NdZnAsO (space group P4/nmm, #129), gap: HSE06, wavelength: 589, thickness: 500 | DFT (r2SCAN) (remark: 4f levels left out) | theoretical Kane energy of the transition across the least direct gap 0.00 eV
tantalum metal (space group Pmma, #51) | DFT (r2SCAN) | magnetic moment 0.00 μB/atom
LiTl2ZnAlS4 (space group C222, #21) | DFT (r2SCAN) | density 5.34 g/cm³ | energy above competing phases 74 meV/atom | cohesive energy 3.45 eV/atom
BaTcO3 (space group Pm-3m, #221) | DFT (r2SCAN) | magnetic moment 0.00 μB/atom
Cu2WTe4 (space group I-42m, #121) | DFT (r2SCAN) | volume 29.3 Å³/atom
YICl2 (space group Cmcm) | hybrid DFT (HSE06) | theoretical band gap 3.46 eV
Sc3TaMo4O20 (space group P-1, #2) | r2SCAN+U | density 3.81 g/cm³ | energy above competing phases 153 meV/atom
Na3AlO3 (space group C2/m, #12), (11-1)-oriented surface | DFT (r2SCAN) | ionization potential 4.24 eV
AgCdBr3 (space group R-3, #148), (10-17)-oriented surface | DFT (r2SCAN) (remark: perhaps lowered by a distortion) | surface energy 0.09 J/m2
ZnTe (space group F-43m) | a fit to the RPA's screening (on r2SCAN's bands) | inverse range of the screening 1.17 Å⁻¹
AuGe7V16O48 (space group P1, #1) | hybrid DFT (HSE06) | formation energy -2.17 eV/atom
Hf2C (space group R-3m, #166) | DFT (r2SCAN) | formation energy -0.74 eV/atom